DFT results

clean c-TaN(100) with a distorted structure, Cl atom (bonded to B, and to Ta of the surface; one of 2 alike) of intact adsorbed BCl3, coverage 0.65 per nm² | r2SCAN+rVV10 (remark: the thin slab distorts; the surface is metastable, as it has a lower form; a bond of the surface opens) | bond distance R(Cl–B) 1.96 Å | distance from adsorbate Cl to the bonded surface Ta atom 2.60 Å | height above the topmost non-hydrogen atom of the adsorbate-free surface 2.0 Å